Q: What does DFT-r2SCAN give for In2Al6As6BiSb in Cm?
A: The avg. distance from In to its 4 NNs is 2.615 Å.

Q: What does DFT-r2SCAN give for Sr3Zn3Cd2InGa6 in C2?
A: The avg. distance from In to its 4 NNs is 2.721 Å and the avg. distance from Cd to its 4 NNs is 2.703 Å.